Calculations on the (110) CoAgAl2 surface (space group Fm-3m) (film thickness 6.4 Å) with DFT (PBEsol) yield a specific surface energy of 1.28 J/m². Calculations on the (110) Pd2Au2Cu surface (space group C2/m) (film thickness 3.5 Å) with HSE06 hybrid DFT (remark: doubtful: it includes the strain energy of another functional's geometry) yield a specific surface energy of 1.30 J/m².